RaCaCu2O4 [#123] / Boltzmann equation in r²SCAN+U / relative contribution of phonon coherences to the lattice thermal conductivity at 300 K (BTE, r2SCAN+U) 6.89 % / mean fractional linewidth ⟨Γ/ω⟩ at T = 300 K from the r2SCAN+U phonon Boltzmann equation 3.30 %
CuGeO3 [#14] / Boltzmann equation in r²SCAN+U / relative contribution of phonon coherences to the lattice thermal conductivity at 300 K (BTE, r2SCAN+U) 4.00 % / mean fractional linewidth ⟨Γ/ω⟩ at T = 300 K from the r2SCAN+U phonon Boltzmann equation 1.20 %
CuCd2(PO4)2 [#2] / Boltzmann equation in r²SCAN+U / relative contribution of phonon coherences to the lattice thermal conductivity at 300 K (BTE, r2SCAN+U) 6.00 % / mean fractional linewidth ⟨Γ/ω⟩ at T = 300 K from the r2SCAN+U phonon Boltzmann equation 2.30 %
GdY3V4O16 [#21] / Boltzmann equation in r²SCAN+U / relative contribution of phonon coherences to the lattice thermal conductivity at 300 K (BTE, r2SCAN+U) 9.39 % / mean fractional linewidth ⟨Γ/ω⟩ at T = 300 K from the r2SCAN+U phonon Boltzmann equation 2.08 %
murdochite-type Mg6MnO8 / Boltzmann equation in r²SCAN+U / relative contribution of phonon coherences to the lattice thermal conductivity at 300 K (BTE, r2SCAN+U) 3.86 % / mean fractional linewidth ⟨Γ/ω⟩ at T = 300 K from the r2SCAN+U phonon Boltzmann equation 0.88 %
MgMn2Rh2O8 [#44] / Boltzmann equation in r²SCAN+U / relative contribution of phonon coherences to the lattice thermal conductivity at 300 K (BTE, r2SCAN+U) 0.50 % / mean fractional linewidth ⟨Γ/ω⟩ at T = 300 K from the r2SCAN+U phonon Boltzmann equation 0.49 %
delafossite CuFeO2 / Boltzmann equation in r²SCAN+U / relative contribution of phonon coherences to the lattice thermal conductivity at 300 K (BTE, r2SCAN+U) 1.00 % / r2SCAN+U average phonon linewidth-to-frequency ratio at 300 K 2.0 %
delafossite CuGaO2 [R-3m] / Boltzmann equation in r²SCAN+U / relative contribution of phonon coherences to the lattice thermal conductivity at 300 K (BTE, r2SCAN+U) 0.53 % / κ_L,max/κ_L,min at 300 K from the r²SCAN+U phonon BTE 1.70 / r2SCAN+U BTE phonon thermal conductivity κ_ph in the direction of poorest heat conduction at 300 K 23.45 W/(m·K) / mean fractional linewidth ⟨Γ/ω⟩ at T = 300 K from the r2SCAN+U phonon Boltzmann equation 1.86 % / average lattice thermal conductivity at 300 K (r2SCAN+U) 28.96 W/(m·K)
BaCo3(P2O7)2 [#14] / Boltzmann equation in r²SCAN+U / relative contribution of phonon coherences to the lattice thermal conductivity at 300 K (BTE, r2SCAN+U) 17.00 % / mean fractional linewidth ⟨Γ/ω⟩ at T = 300 K from the r2SCAN+U phonon Boltzmann equation 2.00 %
CuMnCl3 [#148] / Boltzmann equation in r²SCAN+U+rVV10 / relative contribution of phonon coherences to the lattice thermal conductivity at 300 K (BTE, r2SCAN+U) 9.69 % / mean fractional linewidth ⟨Γ/ω⟩ at T = 300 K from the r2SCAN+U phonon Boltzmann equation 6.22 %
BiMnInO5 [Pbam] / Boltzmann equation in r²SCAN+U / relative contribution of phonon coherences to the lattice thermal conductivity at 300 K (BTE, r2SCAN+U) 11.44 % / r2SCAN+U average phonon linewidth-to-frequency ratio at 300 K 2.1 %
Ni2GeO4 [#227] / Boltzmann equation in r²SCAN+U / relative contribution of phonon coherences to the lattice thermal conductivity at 300 K (BTE, r2SCAN+U) 1.48 % / mean fractional linewidth ⟨Γ/ω⟩ at T = 300 K from the r2SCAN+U phonon Boltzmann equation 0.93 %
NiP2O6 [#15] / Boltzmann equation in r²SCAN+U / relative contribution of phonon coherences to the lattice thermal conductivity at 300 K (BTE, r2SCAN+U) 18.00 % / mean fractional linewidth ⟨Γ/ω⟩ at T = 300 K from the r2SCAN+U phonon Boltzmann equation 2.67 %
ZnAlCrO4 [#74] / Boltzmann equation in r²SCAN+U / relative contribution of phonon coherences to the lattice thermal conductivity at 300 K (BTE, r2SCAN+U) 1.25 % / mean fractional linewidth ⟨Γ/ω⟩ at T = 300 K from the r2SCAN+U phonon Boltzmann equation 0.71 %
CaMo2O4 [Fd-3m] / Boltzmann equation in r²SCAN+U / relative contribution of phonon coherences to the lattice thermal conductivity at 300 K (BTE, r2SCAN+U) 3.61 % / mean fractional linewidth ⟨Γ/ω⟩ at T = 300 K from the r2SCAN+U phonon Boltzmann equation 0.84 %
Ga4V2O9 [#165] / Boltzmann equation in r²SCAN+U / relative contribution of phonon coherences to the lattice thermal conductivity at 300 K (BTE, r2SCAN+U) 16.78 % / mean fractional linewidth ⟨Γ/ω⟩ at T = 300 K from the r2SCAN+U phonon Boltzmann equation 2.94 %
MgV5O12 [#1] / Boltzmann equation in r²SCAN+U / relative contribution of phonon coherences to the lattice thermal conductivity at 300 K (BTE, r2SCAN+U) 23.14 % / mean fractional linewidth ⟨Γ/ω⟩ at T = 300 K from the r2SCAN+U phonon Boltzmann equation 3.49 %
MnFeGaO4 [#74] / Boltzmann equation in r²SCAN+U / relative contribution of phonon coherences to the lattice thermal conductivity at 300 K (BTE, r2SCAN+U) 2.89 % / mean fractional linewidth ⟨Γ/ω⟩ at T = 300 K from the r2SCAN+U phonon Boltzmann equation 2.03 %
Sr2Pb2CuFeO6 [#30] / Boltzmann equation in r²SCAN+U / relative contribution of phonon coherences to the lattice thermal conductivity at 300 K (BTE, r2SCAN+U) 23.61 % / r2SCAN+U average phonon linewidth-to-frequency ratio at 300 K 6.1 %
BaCu(SeO3)2 [#15] / Boltzmann equation in r²SCAN+U / relative contribution of phonon coherences to the lattice thermal conductivity at 300 K (BTE, r2SCAN+U) 18.40 % / r2SCAN+U average phonon linewidth-to-frequency ratio at 300 K 3.7 %
Cu11V6O26 [#2] / Boltzmann equation in r²SCAN+U / relative contribution of phonon coherences to the lattice thermal conductivity at 300 K (BTE, r2SCAN+U) 30.56 % / mean fractional linewidth ⟨Γ/ω⟩ at T = 300 K from the r2SCAN+U phonon Boltzmann equation 3.39 %
NiTeO3 [#62] / Boltzmann equation in r²SCAN+U / relative contribution of phonon coherences to the lattice thermal conductivity at 300 K (BTE, r2SCAN+U) 8.16 % / mean fractional linewidth ⟨Γ/ω⟩ at T = 300 K from the r2SCAN+U phonon Boltzmann equation 2.51 %
Ti2VO4 [Fdd2] / Boltzmann equation in r²SCAN+U / relative contribution of phonon coherences to the lattice thermal conductivity at 300 K (BTE, r2SCAN+U) 4.47 % / r2SCAN+U average phonon linewidth-to-frequency ratio at 300 K 1.3 %
ScTe2 [#71] / Boltzmann equation in r²SCAN+U+rVV10 / relative contribution of phonon coherences to the lattice thermal conductivity at 300 K (BTE, r2SCAN+U) 4.62 % / mean fractional linewidth ⟨Γ/ω⟩ at T = 300 K from the r2SCAN+U phonon Boltzmann equation 3.01 %
Zn2CoTeO6 [#15] / Boltzmann equation in r²SCAN+U / relative contribution of phonon coherences to the lattice thermal conductivity at 300 K (BTE, r2SCAN+U) 3.03 % / mean fractional linewidth ⟨Γ/ω⟩ at T = 300 K from the r2SCAN+U phonon Boltzmann equation 1.73 %
Bi2FeGaO6 [P1] / Boltzmann equation in r²SCAN+U / relative contribution of phonon coherences to the lattice thermal conductivity at 300 K (BTE, r2SCAN+U) 28.12 % / r2SCAN+U average phonon linewidth-to-frequency ratio at 300 K 6.7 %
Co2V2O7 [P21/c] / Boltzmann equation in r²SCAN+U / relative contribution of phonon coherences to the lattice thermal conductivity at 300 K (BTE, r2SCAN+U) 9.57 % / mean fractional linewidth ⟨Γ/ω⟩ at T = 300 K from the r2SCAN+U phonon Boltzmann equation 1.93 %
NiCoV4O12 [#5] / Boltzmann equation in r²SCAN+U / relative contribution of phonon coherences to the lattice thermal conductivity at 300 K (BTE, r2SCAN+U) 18.96 % / mean fractional linewidth ⟨Γ/ω⟩ at T = 300 K from the r2SCAN+U phonon Boltzmann equation 3.35 %
Fe2O(PO4) [#15] / Boltzmann equation in r²SCAN+U / relative contribution of phonon coherences to the lattice thermal conductivity at 300 K (BTE, r2SCAN+U) 15.75 % / r2SCAN+U average phonon linewidth-to-frequency ratio at 300 K 3.0 %
Co(VO)2(PO4)2 [#14] / Boltzmann equation in r²SCAN+U / relative contribution of phonon coherences to the lattice thermal conductivity at 300 K (BTE, r2SCAN+U) 8.71 % / mean fractional linewidth ⟨Γ/ω⟩ at T = 300 K from the r2SCAN+U phonon Boltzmann equation 1.65 %
Cu2NiO3 [#59] / Boltzmann equation in r²SCAN+U / relative contribution of phonon coherences to the lattice thermal conductivity at 300 K (BTE, r2SCAN+U) 1.78 % / mean fractional linewidth ⟨Γ/ω⟩ at T = 300 K from the r2SCAN+U phonon Boltzmann equation 1.53 %
wolframite-type MnMoO4 / Boltzmann equation in r²SCAN+U / relative contribution of phonon coherences to the lattice thermal conductivity at 300 K (BTE, r2SCAN+U) 7.66 % / mean fractional linewidth ⟨Γ/ω⟩ at T = 300 K from the r2SCAN+U phonon Boltzmann equation 2.36 %